DFT results

Task: estimate the r²SCAN ΔSCF result for an added N atom (bonded to 1 Ti at 2.09 Å and 4 Hf at 2.18 to 2.38 Å; 2.1 Å into the monoclinic HfO2(010) from the electrode's outer plane) at interstitial N (2.1 Å into the monoclinic HfO2(010) from the electrode's outer plane) in a stack of TiN(001)/m-HfO₂(010)/TiN(001) stack (remark: atoms' shifts narrowly missed their lab check; one small model of the interface; the stack has a lower, rebuilt form; includes a wider rearrangement of the stack; atoms move off their sites).
Answer: core-level N 1s binding energy (from the Fermi level, calibrated to one measured line) 396.62 eV and core-level N 1s binding-energy shift (relative to the mean line inside the electrode without the defect) -0.41 eV

Q: What does r²SCAN ΔSCF on r²SCAN+rVV10 geometries give for an N atom (in C8H25MoN4; bonded to H, 2 C and Mo) of reacted Mo(NMe2)4 (turned into C8H25MoN4 (with H from the slab, on Ru)) on Ru(0001) with one fcc-bound H atom per top-layer Ru atom (adsorbed at an areal density of 0.99/nm²) (remark: its lab check passed, but had no case like this; other products may be lower)?
A: The core-level N 1s binding energy (from the Fermi level, calibrated to one measured line) is 399.59 eV.

Q: What does PBEsol ΔSCF on r²SCAN+rVV10 geometries give for an N atom (bonded to 2 C and Hf; one of 2 alike) of intact adsorbed Hf(NMe2)4 on hydroxylated monoclinic HfO2(-111), with 2.3 terminal OH and 2.3 bridging OH per nm² (coverage 0.76 per nm²) (remark: its lab check passed, but had no case like this; at best metastable, as a reacted form is lower)?
A: The core-level N 1s binding energy (from the vacuum level of the adsorbate-free surface, calibrated to one measured line) is 402.80 eV.

Q: What does RPBE ΔSCF on r²SCAN+rVV10 geometries give for an N atom (bonded to 2 C, and to 2 W of the surface) of intact adsorbed imidazole on bare W(110) (coverage 0.88 per nm²) (remark: its lab check passed, but had no case like this)?
A: The core-level N 1s binding energy (from the Fermi level, calibrated to one measured line) is 398.64 eV.

Q: What does HSE06 ΔSCF on r²SCAN+rVV10 geometries give for a surface N atom (bonded to 2 H and Al, and to Al of the adsorbate; accepting an H bond from N, donating 2 H bonds to N; 0.1 Å above the adsorbate-free surface's top heavy atom) beside intact adsorbed AlMe2Cl on AlN(0001), with NH2 on three in four of the top Al atoms and NH3 on the rest (coverage 1.00 per nm²) (remark: its lab check passed, but had no case like this; the slab has an unscreened polarization field; the slab's own field lowers the top's lines by roughly 0.55 eV against the substrate's)?
A: The core-level N 1s binding energy (from the vacuum level of the adsorbate-free surface, calibrated to one measured line) is 402.08 eV and the core-level N 1s binding-energy shift (relative to the substrate's own line) is 1.32 eV.

Task: estimate the r²SCAN ΔSCF on r²SCAN+rVV10 geometries result for a surface N atom (bonded to 5 Ti, and to C of the adsorbate; 0.3 Å above the adsorbate-free surface's top heavy atom) beside intact adsorbed CF3COOH on bare TiN(100) (coverage 0.86 per nm²) (remark: its lab check passed, but had no case like this; at best metastable, as a reacted form is lower).
Answer: core-level N 1s binding energy (from the Fermi level, calibrated to one measured line) 397.73 eV, core-level N 1s binding-energy shift (relative to the substrate's own line) 0.51 eV, initial-state part of the N 1s shift (relative to the substrate's own line) 0.06 eV and final-state (screening) part of the N 1s shift (relative to the substrate's own line) 0.45 eV

Task: estimate the RPBE ΔSCF on r²SCAN+rVV10 geometries result for an N atom (in C8H21N2Si; bonded to H, C and Si) of reacted SiH2(NHtBu)2 (split into C8H21N2Si (on Co and Si) and H (on Co and Si)) on (111)-oriented CoSi₂ with a bare surface ending in the atomic planes Si, Co, Si (adsorbed at an areal density of 0.91/nm²) (remark: its lab check passed, but had no case like this; other products may be lower).
Answer: core-level N 1s binding energy (from the Fermi level, calibrated to one measured line) 397.83 eV

Task: estimate the PBEsol ΔSCF on HSE06+D3(BJ) geometries result for the mean line of the regular N atoms inside the h-BN in a stack of h-BN on monolayer WSe2 (remark: one small model of the interface).
Answer: core-level N 1s binding energy (from the valence band maximum of monolayer WSe2, calibrated to one measured line) 397.77 eV

Task: estimate the PBEsol ΔSCF on r²SCAN+rVV10 geometries result for an N atom (in C3H3N2; bonded to 2 C, and to 2 Mo of the surface) of reacted imidazole (split into C3H3N2 (on Mo) and H (on Mo)) on p(2×1)-O/Mo(110) (0.5 ML, threefold hollow) (adsorbed at an areal density of 0.89/nm²) (remark: its lab check passed, but had no case like this; other products may be lower).
Answer: core-level N 1s binding energy (from the Fermi level, calibrated to one measured line) 399.23 eV

Task: estimate the r²SCAN ΔSCF on r²SCAN+rVV10 geometries result for an N atom (in N2; bonded to N, and to Ir of the surface) of reacted N2O (split into N2 (on Ir) and O (on Ir)) on bare Ir(111) (coverage 0.98 per nm²) (remark: other products may be lower).
Answer: core-level N 1s binding energy (from the Fermi level, calibrated to one measured line) 400.64 eV

Q: What does PBEsol ΔSCF on r²SCAN+rVV10 geometries give for an N atom (in a molecule with no bond to the surface; bonded to 2 C and Ta; accepting an H bond from O) of intact adsorbed Ta(NMe2)5 on a-SiO₂ with OH coverage of 4.1 nm⁻² (adsorbed at an areal density of 0.69/nm²) (remark: its lab check passed, but had no case like this; one small patch, and a learned potential made the glass; the surface is metastable, as it has a lower form; at best metastable, as a reacted form is lower)?
A: The core-level N 1s binding energy (from the vacuum level of the adsorbate-free surface, calibrated to one measured line) is 403.80 eV.

Q: What does r²SCAN ΔSCF on r²SCAN+rVV10 geometries give for a surface N atom (bonded to 2 Si, and to Hf of the adsorbate; 1.4 Å below the adsorbate-free surface's top heavy atom) beside the adsorbed product of the step Hf-N-H* + Ti(NMe2)4 → Hf-N-Ti(NMe2)3* + HNMe2 (earlier: HfCl4 binds at N-H and loses Cl as HCl, then NH3 replaces the grafted group's Cl with NH2, releasing HCl (three times)) on β-Si3N4(0001) with 6.0 NH2 and 6.0 NH per nm² (coverage 0.67 per nm²) (remark: its lab check passed, but had no case like this; the product may have lower forms)?
A: The core-level N 1s binding energy (from the vacuum level of the adsorbate-free surface, calibrated to one measured line) is 399.52 eV, the core-level N 1s binding-energy shift (relative to the substrate's own line) is -0.90 eV, the initial-state part of the N 1s shift (relative to the substrate's own line) is -0.75 eV and the final-state (screening) part of the N 1s shift (relative to the substrate's own line) is -0.15 eV.

Q: What does r²SCAN ΔSCF on r²SCAN+rVV10 geometries give for an N atom (in C4H12N2Ti; bonded to 2 C and Ti, and to Ti of the surface) of the adsorbed product of the step O-H* + O-Ti(NMe2)3* → (O)2Ti(NMe2)2* + HNMe2 (earlier: Ti(NMe2)4 binds at O-H and loses NMe2 as HNMe2) on hydroxylated anatase TiO₂ (001) facet with 4.7 singly coordinated OH groups per nm² (adsorbed at an areal density of 0.78/nm²) (remark: its lab check passed, but had no case like this; the real surface's full reconstruction is left out; the product may have lower forms)?
A: The core-level N 1s binding energy (from the vacuum level of the adsorbate-free surface, calibrated to one measured line) is 403.66 eV.

Task: estimate the r²SCAN ΔSCF on r²SCAN+rVV10 geometries result for an N atom (bonded to 2 H and C, and to Co of the surface) of intact adsorbed aniline on pristine Co(0001) (adsorbed at an areal density of 1.19/nm²) (remark: its lab check passed, but had no case like this).
Answer: core-level N 1s binding energy (from the Fermi level, calibrated to one measured line) 400.42 eV

Q: What does r²SCAN ΔSCF on r²SCAN+rVV10 geometries give for an N atom (bonded to 3 C) of gaseous 2-dimethylaminoethanol (Hdmae) (isolated-molecule calculation)?
A: The core-level N 1s binding energy (from the vacuum level, calibrated to one measured line) is 405.00 eV, the core-level N 1s binding-energy shift (relative to N bonded to 3 H in gaseous NH3) is -0.52 eV, the initial-state part of the N 1s shift (relative to N bonded to 3 H in gaseous NH3) is 0.89 eV and the final-state (screening) part of the N 1s shift (relative to N bonded to 3 H in gaseous NH3) is -1.41 eV.

Task: estimate the HSE06 ΔSCF on r²SCAN+rVV10 geometries result for an N atom (bonded to 3 C; one of 2 alike) of intact adsorbed 1,3-dimethylimidazol-2-ylidene on a-Al₂O₃ with OH coverage of 7.2 nm⁻² (adsorbed at an areal density of 0.90/nm²) (remark: one small patch, and a learned potential made the glass; the surface is metastable, as it has a lower form).
Answer: core-level N 1s binding energy (from the vacuum level of the adsorbate-free surface, calibrated to one measured line) 406.78 eV

Task: estimate the HSE06 ΔSCF on r²SCAN+rVV10 geometries result for an N atom (bonded to 2 C and Si, and to Si of the surface) of intact adsorbed SiH3(NMe2) on bare Si(100), with buckled dimers (p(2×2)) (coverage 0.85 per nm²) (remark: its lab check passed, but had no case like this; at best metastable, as a reacted form is lower).
Answer: core-level N 1s binding energy (from the vacuum level of the adsorbate-free surface, calibrated to one measured line) 405.17 eV

Q: What does RPBE ΔSCF on r²SCAN+rVV10 geometries give for an N atom (bonded to H and 2 Si) of intact adsorbed SiMe3(NHSiMe3) on bare, unpassivated (110) RuAl (adsorbed at an areal density of 1.00/nm²) (remark: its lab check passed, but had no case like this; at best metastable, as a reacted form is lower)?
A: The core-level N 1s binding energy (from the Fermi level, calibrated to one measured line) is 397.76 eV.

Task: estimate the PBEsol ΔSCF on r²SCAN+rVV10 geometries result for an N atom (bonded to 2 C and Hf; one of 2 alike) of intact adsorbed Hf(NMe2)4 on bare NiAl(110) (coverage 1.08 per nm²) (remark: its lab check passed, but had no case like this; the hole is probably overscreened in this small cell).
Answer: core-level N 1s binding energy (from the Fermi level, calibrated to one measured line) 398.30 eV

Task: estimate the PBEsol ΔSCF on r²SCAN geometries result for an N atom (bonded to 1 N at 1.35 Å and 3 Ti at 2.01 to 2.06 Å; 2.7 Å from the defect's centre; in the electrode's outer plane) at interstitial O (2.4 Å into the electrode from the electrode's outer plane) in a stack of monoclinic ZrO2(010) between TiN(001) electrodes with 5.5 more O per nm² (remark: atoms' shifts narrowly missed their lab check; one small model of the interface; includes a wider rearrangement of the stack; atoms move off their sites).
Answer: core-level N 1s binding energy (from the Fermi level, calibrated to one measured line) 397.60 eV, core-level N 1s binding-energy shift (relative to the mean line inside the electrode without the defect) 0.21 eV, initial-state part of the N 1s shift (relative to the mean line inside the electrode without the defect) -0.06 eV and final-state (screening) part of the N 1s shift (relative to the mean line inside the electrode without the defect) 0.27 eV

Q: What does HSE06 ΔSCF give for an added N atom (bonded to 1 N at 1.51 Å, 2 Zn at 1.97 to 1.98 Å and 1 Hf at 2.16 Å; 1.1 Å into the amorphous InGaZn4O7 from the interface) at an O vacancy with 2 N in place of 2 O beside it (charge +2; 0.8 Å into the amorphous InGaZn4O7 from the interface) in a stack of a-HfO₂-coated a-InGaZn₄O₇ (remark: atoms' shifts narrowly missed their lab check; one small model of the interface; includes a wider rearrangement of the stack; atoms move off their sites)?
A: The core-level N 1s binding energy (from the valence band maximum of amorphous InGaZn4O7, calibrated to one measured line) is 395.26 eV.

Task: estimate the r²SCAN ΔSCF on r²SCAN+rVV10 geometries result for an N atom (bonded to 2 C and Ta, and to Ga of the surface) of intact adsorbed Ta(NMe2)5 on bare non-crystalline InGaZnO₄ (adsorbed at an areal density of 0.86/nm²) (remark: its lab check passed, but had no case like this; one small patch, and a learned potential made the glass; partly dissociated, with a bond stretched by over 18%; at best metastable, as a reacted form is lower; a bond of the surface opens).
Answer: core-level N 1s binding energy (from the vacuum level of the adsorbate-free surface, calibrated to one measured line) 404.20 eV

Q: What does RPBE ΔSCF on r²SCAN+rVV10 geometries give for an N atom (in C6H18HfN3; bonded to 2 C and Hf, and to Rh of the surface; one of 2 alike) of the adsorbed product of the step Hf(NMe2)4 → Hf(NMe2)3* + NMe2* on bare Rh(111) (coverage 1.01 per nm²) (remark: its lab check passed, but had no case like this; the product may have lower forms)?
A: The core-level N 1s binding energy (from the Fermi level, calibrated to one measured line) is 398.49 eV.

Q: What does PBEsol ΔSCF on r²SCAN geometries give for an N atom (bonded to 6 Ti at 2.06 to 2.16 Å; 1.0 Å into the electrode from the electrode's outer plane that the polarization points towards) in a stack of TiN(111)–orthorhombic Hf₀.₅Zr₀.₅O₂–TiN(111) sandwich structure with its oxygen content raised by 5.6 atoms/nm² (remark: atoms' shifts narrowly missed their lab check; one small model of the interface; the oxide has a head-to-head domain wall)?
A: The core-level N 1s binding energy (from the Fermi level, calibrated to one measured line) is 397.86 eV, the core-level N 1s binding-energy shift (relative to the mean line inside the electrode) is 0.62 eV, the initial-state part of the N 1s shift (relative to the mean line inside the electrode) is 0.49 eV and the final-state (screening) part of the N 1s shift (relative to the mean line inside the electrode) is 0.13 eV.